monoclinic zirconium dioxide, defect pair of a F interstitial defect and a Ge dopant on a Zr site (F_i–Ge_Zr), charge 0, spin 1/2, about C1 symmetry, nucleus: Zr with 8 O at 2.05 to 2.38 Å, 2.23 Å from the atom with the most spin / r2SCAN on HSE06 geometries (remark: a lower, rearranged state exists; the isotropic part is numerically unsure by about 3 MHz; the isotropic part lacks core polarization; in a test radical the isotropic part was over 25% off the all-electron value) / isotropic ⁹¹Zr hyperfine coupling a: 12.1 MHz